compound & symmetry & expt. & method & remark & result \\
\hline
Fe3Al2Pb & P-6m2 & - & MACE-MPA-0 (machine-learned potential) & - & elastic tensor component C$_{44}$ 40.40 GPa; polycrystalline Poisson's ratio ν (Hill average) 0.278; longitudinal wave speed c$_{L}$ in a polycrystal 4.796 km/s; v$_{t}$ (polycrystal) 2.661 km/s; θ$_{D}$ from the mean sound velocity 343.9 K \\
Zr$_{2}$Pt$_{2}$AlSb & I$\bar{4}$2d & - & PET-OMat-S (machine-learned potential) & - & elastic tensor component C$_{44}$ 69.64 GPa; polycrystalline Poisson's ratio ν (Hill average) 0.296; longitudinal wave speed c$_{L}$ in a polycrystal 4.864 km/s; v$_{t}$ (polycrystal) 2.619 km/s; θ$_{D}$ from the mean sound velocity 315.4 K \\
rock-salt gallium monotelluride & - & GaTe (monoclinic, C2/m): Debye temperature 158 K & DFT (r2SCAN) & - & elastic tensor component C$_{44}$ 19.74 GPa; polycrystalline Poisson's ratio ν (Hill average) 0.312; longitudinal wave speed c$_{L}$ in a polycrystal 3.595 km/s; v$_{t}$ (polycrystal) 1.879 km/s; θ$_{D}$ from the mean sound velocity 213.7 K \\
GaAl$_{3}$As$_{3}$Sb & P3m1 & - & PET-MAD-S 1.6 (machine-learned potential) & - & elastic tensor component C$_{44}$ 29.67 GPa; polycrystalline Poisson's ratio ν (Hill average) 0.262; Vickers hardness H$_{V}$ from an empirical formula 5.349 GPa; longitudinal wave speed c$_{L}$ in a polycrystal 5.104 km/s; v$_{t}$ (polycrystal) 2.900 km/s; θ$_{D}$ from the mean sound velocity 330.5 K \\
BaSrZn2Si2 & P-3m1 & - & PET-OMat-S (machine-learned potential) & - & elastic tensor component C$_{44}$ 30.52 GPa; polycrystalline Poisson's ratio ν (Hill average) 0.200; longitudinal wave speed c$_{L}$ in a polycrystal 4.524 km/s; v$_{t}$ (polycrystal) 2.771 km/s; θ$_{D}$ from the mean sound velocity 308.2 K \\
RbZnP & P63/mmc & - & MACE-MPA-0 (machine-learned potential) & - & elastic tensor component C$_{44}$ 14.70 GPa; polycrystalline Poisson's ratio ν (Hill average) 0.233; longitudinal wave speed c$_{L}$ in a polycrystal 4.147 km/s; v$_{t}$ (polycrystal) 2.446 km/s; θ$_{D}$ from the mean sound velocity 267.5 K \\
KNaZn$_{2}$Bi$_{2}$ & P4mm & - & PET-MAD-S 1.6 (machine-learned potential) & - & elastic tensor component C$_{44}$ 9.33 GPa; polycrystalline Poisson's ratio ν (Hill average) 0.249; longitudinal wave speed c$_{L}$ in a polycrystal 2.277 km/s; v$_{t}$ (polycrystal) 1.317 km/s; θ$_{D}$ from the mean sound velocity 141.7 K \\
Pd2Mg3 & P-3m1 & - & MACE-MPA-0 (machine-learned potential) & - & elastic tensor component C$_{44}$ 28.80 GPa; polycrystalline Poisson's ratio ν (Hill average) 0.301; longitudinal wave speed c$_{L}$ in a polycrystal 4.507 km/s; v$_{t}$ (polycrystal) 2.406 km/s; θ$_{D}$ from the mean sound velocity 298.8 K \\
CaAg2S2 & P-3m1 & - & PET-OMAD-S+D3(BJ) (machine-learned potential) & - & elastic tensor component C$_{44}$ 36.50 GPa; polycrystalline Poisson's ratio ν (Hill average) 0.323; longitudinal wave speed c$_{L}$ in a polycrystal 4.584 km/s; v$_{t}$ (polycrystal) 2.344 km/s; θ$_{D}$ from the mean sound velocity 293.4 K \\
Ag$_{3}$Co & I4/mmm & - & PET-OMat-S (machine-learned potential) & not the ground state & elastic tensor component C$_{44}$ 40.66 GPa; polycrystalline Poisson's ratio ν (Hill average) 0.375; longitudinal wave speed c$_{L}$ in a polycrystal 3.661 km/s; v$_{t}$ (polycrystal) 1.635 km/s; θ$_{D}$ from the mean sound velocity 216.5 K \\
AlTlSb$_{2}$ & I$\bar{4}$2d & - & PET-MAD-S 1.6 (machine-learned potential) & - & elastic tensor component C$_{44}$ 29.65 GPa; polycrystalline Poisson's ratio ν (Hill average) 0.290; longitudinal wave speed c$_{L}$ in a polycrystal 3.518 km/s; v$_{t}$ (polycrystal) 1.914 km/s; θ$_{D}$ from the mean sound velocity 197.8 K \\
ScTi$_{2}$N$_{3}$ & P$\bar{3}$m1 & - & PET-MAD-S 1.6 (machine-learned potential) & - & elastic tensor component C$_{44}$ 192.1 GPa; polycrystalline Poisson's ratio ν (Hill average) 0.215; longitudinal wave speed c$_{L}$ in a polycrystal 9.657 km/s; v$_{t}$ (polycrystal) 5.820 km/s; θ$_{D}$ from the mean sound velocity 887.4 K \\
SnPbSi6 & P-42m & - & DFT (r2SCAN) & - & elastic tensor component C$_{44}$ 58.60 GPa; polycrystalline Poisson's ratio ν (Hill average) 0.232; longitudinal wave speed c$_{L}$ in a polycrystal 5.676 km/s; v$_{t}$ (polycrystal) 3.353 km/s; θ$_{D}$ from the mean sound velocity 384.4 K \\
Sr$_{4}$Cd$_{4}$SiGe$_{3}$ & I4mm & - & SevenNet-0 (machine-learned potential) & - & elastic tensor component C$_{44}$ 16.63 GPa; polycrystalline Poisson's ratio ν (Hill average) 0.350; longitudinal wave speed c$_{L}$ in a polycrystal 3.431 km/s; v$_{t}$ (polycrystal) 1.649 km/s; θ$_{D}$ from the mean sound velocity 184.5 K \\
Sc$_{3}$LuO$_{6}$ & P3m1 & - & DFT-PBEsol & - & elastic tensor component C$_{44}$ 94.02 GPa \\
Hf2WSe4Te2 & P3m1 & - & rVV10 & - & elastic tensor component C$_{44}$ 14.07 GPa; polycrystalline Poisson's ratio ν (Hill average) 0.233 \\